With SevenNet-l3i5+D3(BJ) (machine-learned potential), we obtain for antimony pentaselenide (Sb2Se5) (space group C2/m, no. 12) a shear modulus (Hill average) of 9.60 GPa, a Young's modulus (Hill average) of 23.64 GPa and a Poisson's ratio (Hill average) of 0.231.
Calculations on PdRhSrP2 (space group I-4m2, no. 119) with MACE-MPA-0 (machine-learned potential) yield a shear modulus (Hill average) of 37.28 GPa, a Young's modulus (Hill average) of 99.47 GPa, an elastic constant C11 of 142.0 GPa, an elastic constant C12 of 65.86 GPa, an elastic constant C13 of 83.22 GPa and an elastic constant C33 of 155.1 GPa.
Calculations on KCsNH5 (space group Cm, no. 8) with PET-MAD-S 1.6 (machine-learned potential) yield a shear modulus (Hill average) of 5.41 GPa, a Young's modulus (Hill average) of 13.77 GPa, a highest zone-centre vibration of the computed cell of 3270 cm⁻¹, a Poisson's ratio (Hill average) of 0.271, a longitudinal speed of sound in a polycrystal of 2.793 km/s and a transverse speed of sound in a polycrystal of 1.565 km/s.
With HSE06, we obtain for Ga2CdSiAs4 (space group I-42m, no. 121) a shear modulus (Hill average) of 41.87 GPa, a Young's modulus (Hill average) of 104.9 GPa, an elastic constant C11 of 111.2 GPa, an elastic constant C12 of 49.98 GPa, an elastic constant C13 of 52.00 GPa and an elastic constant C33 of 104.6 GPa.
With MACE-MPA-0 (machine-learned potential), we obtain for Ni3Pt2CoFe (space group P2/m, no. 10) a shear modulus (Hill average) of 86.23 GPa, a Young's modulus (Hill average) of 227.0 GPa, a highest zone-centre vibration of the computed cell of 267.2 cm⁻¹, an energy of mixing from Co2Pt2Ni3 and Fe2Pt2Ni3 in the R-3m structure of -13.07 meV/atom, a Poisson's ratio (Hill average) of 0.316 and a longitudinal speed of sound in a polycrystal of 5.053 km/s.
With GGA-PBEsol, we obtain for CdAg2SiS4 (space group Pmn21, no. 31) a shear modulus (Hill average) of 17.99 GPa, a Young's modulus (Hill average) of 49.48 GPa and a Poisson's ratio (Hill average) of 0.375.
Calculations on α-lithium iridate with SevenNet-l3i5 (machine-learned potential) yield a shear modulus (Hill average) of 45.13 GPa, a Young's modulus (Hill average) of 118.2 GPa, a Poisson's ratio (Hill average) of 0.310, a longitudinal speed of sound in a polycrystal of 4.674 km/s, a transverse speed of sound in a polycrystal of 2.454 km/s and an elastic Debye temperature of 387.4 K.
With MACE-MPA-0 (machine-learned potential), we obtain for Cu8Ba4TeSe7 (space group Pm, no. 6) a shear modulus (Hill average) of 22.34 GPa, a Young's modulus (Hill average) of 58.52 GPa, a highest zone-centre vibration of the computed cell of 177.4 cm⁻¹, an energy of mixing from BaCu2Te2 and BaCu2Se2 in the Pnma structure of 11.29 meV/atom, a Poisson's ratio (Hill average) of 0.310 and a longitudinal speed of sound in a polycrystal of 3.595 km/s.
Calculations on Cu6Pt (space group R-3, no. 148) with MEAM (force field) yield a shear modulus (Hill average) of 46.46 GPa, a Young's modulus (Hill average) of 126.5 GPa, an elastic constant C11 of 232.5 GPa, an elastic constant C12 of 119.6 GPa, an elastic constant C13 of 103.4 GPa and an elastic constant C33 of 249.3 GPa.
With PET-MAD-S 1.6 (machine-learned potential), we obtain for GaHf2N (space group R-3m, no. 166) a shear modulus (Hill average) of 96.19 GPa, a Young's modulus (Hill average) of 236.2 GPa, an elastic constant C11 of 287.6 GPa, an elastic constant C12 of 71.00 GPa, an elastic constant C13 of 71.80 GPa and an elastic constant C33 of 297.2 GPa.
Calculations on Ni3CoFe (space group R3m, no. 160) with MEAM (force field) yield a shear modulus (Hill average) of 81.38 GPa, a Young's modulus (Hill average) of 214.6 GPa, an elastic constant C11 of 327.3 GPa, an elastic constant C12 of 139.0 GPa, an elastic constant C13 of 126.9 GPa and an elastic constant C33 of 331.6 GPa.
Calculations on Sn3Cu2Au (space group R-3, no. 148) with PET-OMat-S (machine-learned potential) yield a shear modulus (Hill average) of 30.89 GPa, a Young's modulus (Hill average) of 81.92 GPa, an elastic constant C11 of 117.2 GPa, an elastic constant C12 of 62.48 GPa, an elastic constant C13 of 55.11 GPa and an elastic constant C33 of 126.1 GPa.
With PET-OMAD-S (machine-learned potential), we obtain for LaAuIn3 (space group Fmm2) a shear modulus (Hill average) of 17.02 GPa, a Young's modulus (Hill average) of 46.83 GPa, a Poisson's ratio (Hill average) of 0.375, a longitudinal speed of sound in a polycrystal of 3.072 km/s, a transverse speed of sound in a polycrystal of 1.372 km/s and an elastic Debye temperature of 157.6 K.
With GGA-PBEsol, we obtain for CrAgBaTe3 (space group P21/m, no. 11) a shear modulus (Hill average) of 20.72 GPa, a Young's modulus (Hill average) of 53.19 GPa, a largest spin moment on one atom of 3.093 μB, a Poisson's ratio (Hill average) of 0.284, a longitudinal speed of sound in a polycrystal of 3.164 km/s and a transverse speed of sound in a polycrystal of 1.739 km/s.
With MACE-MPA-0 (machine-learned potential), we obtain for NiRh3Al8 (space group Pm-3m) a shear modulus (Hill average) of 40.95 GPa, a Young's modulus (Hill average) of 109.4 GPa, a highest zone-centre vibration of the computed cell of 309.8 cm⁻¹, an energy of mixing from RhAl2 and NiAl2 in the Fm-3m structure of -0.443 meV/atom, a Poisson's ratio (Hill average) of 0.335 and a longitudinal speed of sound in a polycrystal of 5.813 km/s.
With SevenNet-l3i5 (machine-learned potential), we obtain for AgKO2 (space group P2/m, no. 10) a shear modulus (Hill average) of 15.26 GPa, a Young's modulus (Hill average) of 40.48 GPa, a Poisson's ratio (Hill average) of 0.327, a longitudinal speed of sound in a polycrystal of 3.694 km/s, a transverse speed of sound in a polycrystal of 1.874 km/s and an elastic Debye temperature of 242.7 K.